Calculated properties

C (space group Fd-3m), Mg on C's site, charge -1, spin 1/2, about C3v symmetry, nucleus: C with 3 C at 1.48 to 1.49 Å and 1 Mg at 1.83 Å, 3.03 Å from the atom with the most spin, mean of 3 alike by PBEsol on HSE06 geometries (remark: not a gapped ground state in this method) → A_iso(¹³C) 10.7 MHz, anisotropic ¹³C HFC A_aniso (A∥ = A_iso + 2A_aniso) 11.1 MHz, site spin magnetisation (Voronoi-cell integration) 0.092 electrons
Al(CH3CH(CH2)CH3)3 adsorbed on Al-terminated γ-TiAl(110) by optB88-vdW//rev-vdW-DF2 (remark: the same calculation in rev-vdW-DF2 missed its lab check on binding energies; some starts fell apart, so it may be short-lived) → free energy of adsorption with harmonic vibrational contributions at 200 °C and 10 Pa 0.37 eV, free energy of adsorption with harmonic vibrational contributions at 300 °C and 10 Pa 0.69 eV, free energy of adsorption with harmonic vibrational contributions at 400 °C and 10 Pa 1.00 eV
otherwise H-passivated (110) surface of Si, band of the bend of SiH bonded to Si (mixed with the bend of SiH bonded to three Si; one mode per cell) at the reacting site after the step SiH2Cl* → SiH* + HCl(g) (at two bonded surface atoms (Si-SiH2Cl and Si-H)), cell area 1.3 nm² by rev-vdW-DF2 (remark: the product may have lower forms) → harmonic vibrational frequency 605 cm-1
tantalum (space group P4₂/mnm), substitutional cobalt (CoTa), energetically preferred site among the inequivalent ones by optB86b-vdW on r²SCAN geometries (remark: not checked against measurements) → solution energy of Co relative to bulk Co -0.38 eV
bare tungsten(110), reaction Mo(NtBu)2(NMe2)2 → Mo(NtBu)2(NMe2)* + NMe2* (Mo(NtBu)2(NMe2)2 = bis(tert-butylimido)bis(dimethylamido)molybdenum) at a full inhibitor layer of trimethoxy(propyl)silane (bound by Si(nPr)(OMe)3 → SiC5H13O2* + CH2O* + ½ H2; 2.0 per nm²), less one molecule per cell,, in-plane cell area 1.48 nm², pressure of the gas 10 Pa by transition-state theory on rev-vdW-DF2//r²SCAN+rVV10 (remark: not checked against measurements; a higher saddle may lie on the way; an unconfirmed saddle; the reference layer relaxed to a lower form; with estimated vibrations) → Arrhenius activation energy Ea with the adsorbed state as initial state, T = 250 °C 0.48 eV, log10 k_fwd (k_fwd in s⁻¹, adsorbed reactant) at 250 °C 8.4, log10 of the backward rate constant (s⁻¹) at 250 °C 8.9, log10 of forward reaction events per site per second at 250 °C, disregarding the reverse reaction 2.8
LaNi2In (space group Pmma), r2SCAN structure, axes b < a < c by LAK + Boltzmann transport with a constant mean free path (remark: not checked against measurements) → three-axis-averaged transverse orbital Δρ/ρ(0) at Bℓ = 100 T nm (ℓ the mean free path) 2.3 %, three-axis-averaged transverse orbital Δρ/ρ(0) at Bℓ = 1000 T nm (ℓ the mean free path) 54 %, orbital contribution to the longitudinal magnetoresistance at Bλ = 100 T nm, averaged over x, y and z 1.0 %, orbital contribution to the longitudinal magnetoresistance at Bλ = 1000 T nm, averaged over x, y and z 19 %
unsupported 6-cation-layer Hf₀.₅Zr₀.₅O₂ (001) slab cleaved from the monoclinic P21/c phase, Hf and Zr on alternate atomic planes, top and bottom surfaces each with 1 × (2 F in place of one O) per 27 Å² cell by r²SCAN+rVV10 (remark: not checked against measurements) → effective CN in cation plane 1, counted from the surface of higher vacuum energy 6.0, effective CN in cation plane 2, counted from the surface of higher vacuum energy 6.7, effective CN in cation plane 3, counted from the surface of higher vacuum energy 6.7, effective CN in cation plane 4, counted from the surface of higher vacuum energy 6.7, effective CN in cation plane 5, counted from the surface of higher vacuum energy 6.7, effective CN in cation plane 6, counted from the surface of higher vacuum energy 5.9
an isolated pair of neutral Ar and Fe atoms, lowest electronic state found, positive if the Fe end is positive by scalar-relativistic r²SCAN → electric dipole moment μ(r = 3 Å) -1.19 D
aqueous conversion of [Co(C2H4NO2)(H2O)4]⁺ (octahedral, quartet, ligand bound by 1 amine N and 1 carboxyl O) to [Co(C2H4NO2)(H2O)3]⁺ (trigonal bipyramidal, quartet, ligand bound by 1 amine N and 1 carboxyl O), balanced by liquid water; ligand, in any protonation state: glycinate by ωB97M-V/SMD//B3LYP-D4 with no outer waters (remark: not checked against measurements) → standard Gibbs free energy change at 25 °C 18.1 kJ/mol
monoclinic hafnium oxide (space group P2₁/c), interstitial gold atom (Auᵢ), total spin moment of 0 μB in the +3 charge state and 1 μB in the +2 charge state by HISS (remark: one charge is never the lowest (negative U)) → generalized coordinate change ΔQ, charge states +3/+2 2.15 amu^½ Å, ΔR_max between charge states +3 and +2 0.14 angstrom
AuScSi (space group P6̄m2), structure optimized with r2SCAN by LAK + Boltzmann transport with a constant mean free path (remark: not checked against measurements) → three-axis-averaged transverse orbital Δρ/ρ(0) at Bℓ = 100 T nm (ℓ the mean free path) 1.1 %, three-axis-averaged transverse orbital Δρ/ρ(0) at Bℓ = 1000 T nm (ℓ the mean free path) 85 %, orbital contribution to the longitudinal magnetoresistance at Bλ = 100 T nm, averaged over x, y and z 0.086 %, orbital contribution to the longitudinal magnetoresistance at Bλ = 1000 T nm, averaged over x, y and z 2.0 %
amorphous SiO2 with 4.1 OH per nm², reaction O-[C8H11O2Si]* + MoO2Cl2 → O-MoOCl2(O[C8H11O2Si])* at a full inhibitor layer of trimethoxy(phenyl)silane (bound by SiPh(OMe)3 + H* → SiC8H11O2* + CH4O; 2.1 per nm²), less one molecule per cell,, 1.45 nm² cell, gas at 10 Pa by transition-state theory on optB88-vdW//r²SCAN+rVV10 (remark: not checked against measurements; one patch of a glass that a learned potential made; the product can fall back, so it assumes a further step that takes 1 s; the reference layer relaxed to a lower form; the slab has a lower form; with estimated vibrations) → log10(net TOF / s⁻¹) at 250 °C, without competing reactions -11.6, log10(net TOF / s⁻¹) at 400 °C, without competing reactions -12.1, log10(net TOF / s⁻¹) at 550 °C, without competing reactions -12.4
SiHOC(CH₃)(CHC(CH₃)(O))(a) → SiOC(CH₃)(CHC(CH₃)(O))(a) + H(a) on CoSi₂ (111) with Si termination by optB88-vdW//rev-vdW-DF2 (remark: not checked against measurements) → ΔEr (each adsorbed species calculated separately) 0.33 eV
ruthenium (space group P6₃/mmc), vacancy-trapped phosphorus, equilibrium vacancies, 1 bar P2, compound formation excluded by DFT (r2SCAN) (remark: not checked against measurements; beyond the dilute limit, so only a formal value) → log10 of the equilibrium concentration of dissolved P in atoms per host atom at 100 °C 4.6, log10 of the equilibrium concentration of dissolved P in atoms per host atom at 400 °C 1.1, log10 of the equilibrium concentration of dissolved P in atoms per host atom at 800 °C -0.5
gaseous MgCp, name: (cyclopentadienyl)magnesium by ωB97M-V//ωB97X-D3(BJ) (remark: not checked against measurements) → vertical IE 6.60 eV, adiabatic ionization energy 6.44 eV, vertical electron affinity (VEA) 0.79 eV, adiabatic electron affinity Eea 1.05 eV, vertical detachment energy of the anion 1.89 eV
SiH₂Cl₂ on hydroxylated monoclinic ZrO₂(1̄11) with 4.5 bridging OH per nm², coverage 0.75 per nm², reacted: split into SiH2 (on O) and 2 × Cl (on Zr), 2 Si-Cl bonds opened by r²SCAN+rVV10 (remark: not checked against measurements; other products may be lower) → adsorption energy with surface reaction, referenced to the gas-phase molecule (exothermic negative) -1.94 eV
IGZO (space group P2/m), silicon–nitrogen complex (SiGa–NO), Ga and Zn ordered in rows, charge +1, spin 1/2, on the O site with 2 Ga and 2 Zn at a mean 2.03 Å, about C1 symmetry, nucleus: Ga with 4 O at 1.86 to 2.15 Å and 1 N at 1.99 Å, 1.99 Å from the atom with the most spin by PBEsol on HSE06 geometries → nuclear quadrupole coupling constant (NQCC) of gallium-69 11.8 MHz, site spin magnetisation (Voronoi-cell integration) -0.006 electrons
gas-phase reaction Al(CH₃)₃ + HCl → Al(CH₃)₂Cl + CH₄ by ωB97X-D3(BJ) → activation entropy at 298 K and 1 bar relative to the separated reactants on the singlet surface -139.4 J/(mol K), vibrational zero-point component of Δ‡H on the singlet PES referenced to the separated reactants 3.3 kJ/mol
amorphous In-Ga-Zn oxide (In:Ga:Zn = 1:4:1), O atom (bonded to 1 In and 3 Ga; to 1 In and 2 Ga without the defect; 2.70 Å from the defect) at an O vacancy (charge +2; the missing O was bonded to 1 In and 2 Ga; nearest metals Ga at 2.1 Å, Ga at 2.3 Å, Ga at 2.5 Å, In at 2.9 Å and Ga at 2.9 Å) by DFT (r2SCAN) (remark: not checked against measurements; a learned potential made the glass; without the cell's charged background, about 0.2 eV higher per unit of positive charge; with the core hole its sign may differ) → initial-state chemical shift of the O 1s binding energy from its mean in the defect-free film -0.04 eV, initial-state chemical shift of the O 1s XPS binding energy from the same atom's defect-free value 0.32 eV
Ti vacancy in a stack of amorphous SiO2 between TiN(001) electrodes with 1.7 more O per nm², electrode termination layer at interface 1, number of N neighbours = 5, sheet density 8.6×10¹³/cm² by DFT (r2SCAN) (remark: one site in one model; not checked against measurements) → formation energy at the electrode's Fermi level (against hcp Ti) 3.66 eV
loss of one H atom from adsorbed CH₃OH to the Rh(111) surface, leaving CH₂OH* and H*, at a CO precoverage of 9.9 per nm², surface cell area 1.01 nm² by r²SCAN+rVV10//rev-vdW-DF2 (remark: not checked against measurements; the slab's lower magnetic state isn't used) → ΔEr (each adsorbed species calculated separately) 0.55 eV
Zr substituting for Ni at the Σ9 (221)[1-10] symmetric tilt grain boundary in CsCl-type NiAl, 0.25 nm² of boundary per Zr atom, tensile test along the boundary normal at T = 0 K, in-plane lattice constants held fixed, 56-site bicrystal, shortest in-plane dimension 4.0 Å, boundary separation 14 Å by RPBE (remark: not checked against measurements; a lower structure of the boundary may exist; the boundary with Zr gave way in part first, so it may depend much on the loading steps) → change in peak tensile stress relative to the pristine grain boundary -10.1 %
one Sn atom on free-standing monolayer 1H-MoTe2 with two Te vacancies, one in each face and as close as they can be by RPBE on r²SCAN+rVV10 geometries (remark: not checked against measurements; leaving the opening costs more) → activation energy for penetration of the sheet from the site where it lands 0.62 eV
amorphous phase of In-Ga-Zn-O with 4:1:1 cation stoichiometry, Ga atom (bonded to 4 O; 3.38 Å from the defect) at interstitial H (charge -1; as H on metal; nearest metals In at 1.7 Å, In at 2.1 Å, In at 3.1 Å, Ga at 3.2 Å and Ga at 3.4 Å) by DFT (r2SCAN) (remark: such values missed their lab check; a learned potential made the glass; usually not the lowest form at this charge) → ⁷¹Ga quadrupolar coupling constant C_Q 14.9 MHz, quadrupole asymmetry parameter η 0.44